The reaction WCl5 → WCl4* + Cl* (dissociative adsorption) on adsorbate-free Al(111) (A = 1.10 nm² per surface cell) was studied in r2SCAN+rVV10, where its zero-point correction to the activation barrier (from the adsorbed state) equals -0.01 eV, its zero-point correction to the transition-state energy (relative to the separated reactants) equals 0.01 eV, its zero-point correction to the adsorption energy before reaction equals 0.02 eV and its zero-point correction to the reaction energy (from the separated reactants to the product) equals 0.01 eV.
Within r2SCAN on HSE06 geometries, N on O's site next to Si on Hf's site in HfO2 in Pca21 (charge 0, spin 1/2, on the O site with 3 Hf at a mean 2.10 Å, about C1 symmetry, nucleus: O with 3 Hf at 2.01 to 2.16 Å, 2.88 Å from the atom with the most spin) (remark: this charge is never the stable one; the electron may be partly the host's own) is found to have a quadrupole coupling eQVzz/h of ¹⁷O of 1.80 MHz and a net spin on the atom (in its Voronoi cell) of 0.016 electrons.
Within ωB97X-D3(BJ), gaseous Al(OH)(Me-amd)2⁺ (doublet, cation of: bis(N,N'-dimethylacetamidinato)(hydroxo)aluminium) is found to have a Al-O distance of 1.708 Å, a shortest Al-N distance (center to ligand) of 1.886 Å, a longest Al-N distance (center to ligand) of 2.118 Å, a smallest N-Al-N angle of 62 degrees, a largest N-Al-N angle of 154 degrees and a smallest N-Al-O angle of 90 degrees.
Within r2SCAN, interstitial Zr in monoclinic ZrO2 in P21/c (net spin 0 μB at charge 0 and 1 μB at charge -1, in a metastable form at charge 0) (remark: one vibration describes it poorly; the host also self-traps holes; such values missed their lab check) is found to have an emission width at 0 K (hole capture at charge -1) of 0.38 eV.
Within HSE06 on r2SCAN geometries, a Ga atom (bonded to 4 O; 3.27 Å from the defect) at an O vacancy holding one H (charge +1; as H on metal; the missing O was bonded to 3 Ga; nearest metals Ga at 1.6 Å, Ga at 2.8 Å, Ga at 3.0 Å, Ga at 3.1 Å and Ga at 3.3 Å) in Ga2O3 in the amorphous phase (remark: such values missed their lab check; a learned potential made the glass) is found to have a quadrupole coupling C_Q of ⁷¹Ga of 13.4 MHz.
Within PBEsol, isolated Ag(ads) at step B (triangular microfacet) of Hf(0001) is found to have an energy at the step's foot relative to the terrace of -0.302 eV.
Within r2SCAN, the bound P–vacancy pair, with the vacancy on the Zr site, in zirconium nitride (ZrN) in Fm-3m (P coordinated by 1 N) (remark: rough, from a coarse k-mesh) is found to have a relaxation volume of 6.8 Å³.
the gas-phase ion-pair formation e⁻ + IrCp(CO)(thf) → IrCp(thf)⁻ (as loosely held pieces) + CO⁺ + e⁻ (thf: tetrahydrofuran) was studied in ωB97M-V//ωB97X-D3(BJ) (remark: not checked against measurements; a ground state's spin is unsure), where its thermochemical threshold energy at 0 K equals 16.70 eV.
The band of the W-Cl stretch of Cl bonded to W (one mode per cell) at the reacting site after the step WCl5 → WCl4* + Cl* on bare Ir(111) (1.0 nm² cell) was studied in PBEsol (remark: not checked against measurements; the product may have lower forms), where its infrared intensity (per cell, field normal to the surface) equals 20 km/mol.
A neutral N atom on As's site in clean GaAs(110) (1.35 nm² cell) was studied in rev-vdW-DF2//r2SCAN+rVV10 (remark: r2SCAN+rVV10 missed its lab check), where its segregation energy from the sixth atomic layer to the top atomic layer (negative if favourable) equals -0.11 eV, its segregation energy from the sixth atomic layer to the second atomic layer (negative if favourable) equals -0.27 eV, its segregation energy from the sixth atomic layer to the third atomic layer (negative if favourable) equals 0.09 eV and its segregation energy from the sixth atomic layer to the fourth atomic layer (negative if favourable) equals -0.05 eV.
scandium nitride (ScN) in Fm-3m (sheared along [110] on (001), cell otherwise free to relax) was studied in r2SCAN, where its volume change (at 1.4% shear strain) equals 0.0 %, its volume change (at 3.5% shear strain) equals 0.0 %, its volume change (at 7% shear strain) equals 0.0 %, its volume change (at 10.5% shear strain) equals -0.1 %, its volume change (at 14% shear strain) equals -0.1 % and its volume change (at 17.5% shear strain) equals 0.0 %.
Within r2SCAN+rVV10, HBr on the (111) face of fluorinated bixbyite Y2O3 with 9.3 F/nm² (molecular adsorbate, areal density 0.52 nm⁻²) (remark: partly dissociated, with a bond stretched by over 18%; one of several forms of this termination; at best metastable, as a reacted form is lower in r2SCAN+rVV10; a bond of the surface opens) is found to have a deformation energy of the surface of 0.59 eV, a deformation energy of the adsorbate of 0.63 eV, an interaction energy of the deformed adsorbate and surface of -1.79 eV, a nonlocal dispersion term of the adsorption energy of -0.17 eV, a zero-point energy change on adsorption of 0.05 eV and a highest harmonic wavenumber of the adsorbate of 1339 cm-1.
An O atom (neighbours Ga at 1.81 Å (which has 4 O), Zn at 1.93 Å (4 O), Zn at 1.95 Å (4 O)) in amorphous oxide of Ga and Zn in the atomic ratio 2:1 (sample 7, generated by quenching, no defect introduced, smeared by 1 eV, energy axis anchored to the peak position measured for ZnO) was studied in r2SCAN with half a core hole (remark: not checked against measurements; a learned potential made the glass), where its peak cross-section of the O K-edge absorption (1st of 3 peaks) equals 1.12 Mb, its peak cross-section of the O K-edge absorption (2nd of 3 peaks) equals 0.80 Mb and its peak cross-section of the O K-edge absorption (3rd of 3 peaks) equals 0.50 Mb.
The reaction O-GaEt2* + H2O2 → O-GaEt(OEt)* + H2O (oxidant's insertion; following O-H* + GaEt3 → O-GaEt2* + C2H6; the grafted Ga is bonded to one O and one OH of the surface) on (101) surface of α-cristobalite SiO2 with 4.9 Q³ silanols per nm² (in-plane supercell area of 1.63 nm²) was studied in rev-vdW-DF2//r2SCAN+rVV10 (remark: not checked against measurements; a higher saddle may lie on the way; the saddle covers only a later part of the step; the saddle covers only part of the step), where its reverse barrier (from the adsorbed products) equals 0.09 eV.
dissociation of adsorbed Al(CH3)3Cl into Al(CH3)3* and Cl* on Al-terminated θ-CuAl2(001) was studied in rev-vdW-DF2, where its Al-Cl distance in the transition state (breaking bond) equals 2.75 Å, its magnitude of the transition state's imaginary frequency (rigid slab) equals 105 cm-1, its net Bader charge on the adsorbate in the transition state equals -1.57 e and its zero-point correction to the forward barrier equals 0.00 eV.
The recoil ejection of Cl from the surface of (2×1)-reconstructed Si(100) surface with one H per dimer atom, to which 3.4 HCl per nm² are then added (kick along the outward normal to the Cl atom, which has 1 Cl-Si bond to the surface and is outermost, 1.18 nm² cell at 0 K, one trajectory after a recoil of 4.685 eV, the departing fragment being the kicked atoms with any ligands that hung on them, less any that have broken away) was studied in r2SCAN molecular dynamics, where its magnetic moment within the departing fragment's atomic spheres (at 10.31 fs) equals 0.00 μB, its magnetic moment within the departing fragment's atomic spheres (at 22.53 fs) equals 0.00 μB, its magnetic moment within the departing fragment's atomic spheres (at 37.93 fs) equals 0.00 μB, its magnetic moment within the departing fragment's atomic spheres (at 59.93 fs) equals 0.00 μB and its magnetic moment within the departing fragment's atomic spheres (at 136.93 fs) equals 0.07 μB.